Computed values

crystal; system; method; remark; energy (enthalpy) relative to AbbA BccB stacking [meV per unit cell]; d_int (distance between the layers' facing atomic planes) [angstrom]; electrostatic potential jump from the vacuum below to the vacuum above [mV]
parallel bilayer of InSe with its upper layer shifted 5/12 of the cell's long diagonal from AbbA AbbA stacking; under a vertical pressure of 4 GPa, sites lettered from the bottom, anions in capitals, AbbA BccB is at 1/3; r2SCAN+rVV10; not checked against measurements; 33.17; 2.712; -2.3